Calculated properties

| formula | symmetry | case | theory | remark | result |
|---|---|---|---|---|---|
| c-BN | - | point defect Cl(N), net charge: +1, unpaired electrons: 1, free-carrier scattering omitted | r²SCAN + T-matrix and Boltzmann transport | this method missed its lab check on dopants that give free carriers; the defect's scattering is probably a little low; leaves out scattering by the defect's spin or reorientation | threshold defect concentration (lowering the lattice thermal conductivity at 300 K by 10%) 5.2e+18 cm⁻³; threshold defect concentration (lowering the lattice thermal conductivity at 300 K by 50%) 9.4e+19 cm⁻³ |
| cyclo[CH2CH2CH2CH2CH2] adsorbed on Al-terminated Al3Ti(110) | - | - | r²SCAN+rVV10//rev-vdW-DF2 | the same calculation in rev-vdW-DF2 missed its lab check on binding energies | harmonic free energy of adsorption at 10 Pa (200 °C) 0.77 eV; harmonic free energy of adsorption at 10 Pa (300 °C) 0.99 eV; harmonic free energy of adsorption at 10 Pa (400 °C) 1.21 eV |
| H2* → 2 H* on PF3-precovered Rh(111) (3.0 PF3/nm²) | - | 1.01 nm² surface supercell | harmonic transition-state theory on rev-vdW-DF2 | this method missed its lab check on clean surfaces' barriers | log10 of the backward rate constant in s⁻¹ (300 °C, per site at unit coverages) 9.1; log10 of the reaction probability per collision from the gas (300 °C, if the layer doesn't block it) 0.0 |
| wurtzite ZnO with 4.17% Mg on the cation sublattice | - | fully relaxed Zn46Mg2O48 supercell, one special quasi-random structure | r²SCAN+rVV10 | not checked against measurements | static permittivity perpendicular to c (at fixed strain) 8.51; static permittivity along c (at fixed strain) 9.32 |
| bare (110) face of molybdenum | - | reaction Hf(NMe2)4 → Hf(NMe2)3* + NMe2* (Hf(NMe2)4 = tetrakis(dimethylamido)hafnium) at a full inhibitor layer of butanal (bound by butanal → C4H7O* + ½ H2; 5.9 per nm²), less one molecule per cell,, 1.54 nm² surface unit cell | rev-vdW-DF2//r²SCAN+rVV10 | not checked against measurements; from a constrained structure, not a true saddle | transition-state energy (relative to the separated reactants) 4.54 eV; activation barrier (from the adsorbed state) 5.17 eV; shift of the transition-state energy by the inhibitor (inhibited less uninhibited surface, each at its best site) 7.28 eV |
| elementary step Mo(NH)I3* → MoI3* + NH* on the Mo/N termination of β-Mo2N(001) | - | - | r²SCAN+rVV10//rev-vdW-DF2 | the same calculation in rev-vdW-DF2 missed its lab check; the program warned about an electronic state; only an estimate, as no saddle converged | activation barrier from the adsorbed reactant 0.89 eV |
| Ru on an Al site at the Σ9 (221)[1-10] symmetric tilt grain boundary of CsCl-structured RuAl | - | one antisite atom per 0.80 nm² | r²SCAN | not checked against measurements | segregation energy from a substitutional site in bulk RuAl (negative if bound) (most stable site) -0.22 eV |
| α-GeTe | R3m | interstitial Si | DD-RSH-CAM | a lower state may be missing; may be too deep; a charge may not be stable; the guest may have taken a host atom's site; this method missed its lab check on levels | zero phonon line (electron capture at charge +2) 0.40 eV; relaxation energy (electron capture at charge +2) 0.35 eV |
| gas-phase RhH(CO)⁺ production via e⁻ + RhH(CO)2 → RhH(CO)⁺ + CO + 2e⁻ | - | - | B2GP-PLYP-D3(BJ)//ωB97X-D3(BJ) | not checked against measurements | thermochemical threshold energy at 0 K 10.05 eV |
| YF3(010) | - | reaction Y* + NH3(g) → Y(NH3)* at a top Y atom (originally bonded to 8 F), surface unit cell of 1.66 nm² | rev-vdW-DF2//r²SCAN+rVV10 | not checked against measurements | reaction energy of the ligand's uptake -1.03 eV |
| orthorhombic (Pca2_1) Hf0.5Zr0.5O2(001) ferroelectric capacitor with W(110) electrodes at zero bias | - | film: ordered alloy of 8 cation planes, electrodes: bcc W strained to the film, interfaces: abrupt, single domain, P reference: cubic fluorite, added N at top interface: 1/2 per outermost cation, P direction: away from top interface | RPBE on r²SCAN+rVV10 geometries | not checked against measurements; includes any change in the interface's reconstruction | energy change from the stoichiometric interface (relative to N2 at 0 K, uncorrected) -1.50 eV per N added |
| SnIrHf | P-62m, #189 | crystal structure from r2SCAN | LAK | - | mean Fermi velocity 6.64 ×10⁵ m/s |
| C* on Ir(111) | - | most favorable site, 1.7 C atoms nm⁻² | BEEF-vdW on rescaled rev-vdW-DF2 geometries | the same calculation in rev-vdW-DF2 missed its lab check on pure metals | adsorption energy (C taken from gaseous CH4 minus 2 H2, negative if exothermic) 1.56 eV |
| bare (100)-oriented Si surface reconstructed into a p(2×2) pattern of tilted dimers | - | BCl3 adsorbed, 1.18 nm² surface unit cell | rev-vdW-DF2//r²SCAN+rVV10 | this method missed its lab check on desorption | molecular adsorption energy (negative if bound) -0.99 eV |
| the gas-phase protolysis TaCl5 + H2O2 → Ta(OOH)Cl4 + HCl | - | - | ωB97X-D3(BJ) | - | Ta-O distance (new bond in the first product) 1.95 Å; Ta-O Mayer bond order (new bond in the first product) 1.36; Hirshfeld charge on the Ta in the first product 0.62 e; H-Cl distance (new bond in the second product) 1.28 Å; H-Cl Mayer bond order (new bond in the second product) 0.99 |
| bare Cu(111) | - | reaction Hf(NMe2)4 → C8H23HfN4* + H* (by C-H scission; Hf(NMe2)4 = tetrakis(dimethylamido)hafnium) at a full inhibitor layer of thiophene (bound by thiophene → C4H3S* + ½ H2; 4.7 per nm²), 1.48 nm² cell, gas at 10 Pa | transition-state theory on r²SCAN+rVV10 | not checked against measurements; a product has no bond to the surface, and might desorb; an unconfirmed saddle; the inhibitors move aside, over an unknown barrier; with estimated vibrations | log10 of the reverse rate constant in s⁻¹ (250 °C) 8.3 |